Computed values

| Compound | Case | Method | Remark | Segregation energy at the preferred site with respect to the substitutional position in bulk Ru (negative = exothermic) [eV] |
|---|---|---|---|---|
| Ge at the (11-23)[1-100] symmetric tilt grain boundary of hcp Ru | one solute atom per 0.83 nm² | r2SCAN | this method missed its lab check | -1.06 |
| Mn at the coincidence boundary between Ru (0001) and WC-prototype TaN (0001) terminated by N | one solute atom per 1.01 nm², matched at 16:13 surface cells, rotated by 13.9°, TaN strained by 2.2% and 2.2% | PBEsol | not checked against measurements; an idealized interface, with no sites tried inside the TaN | -0.66 |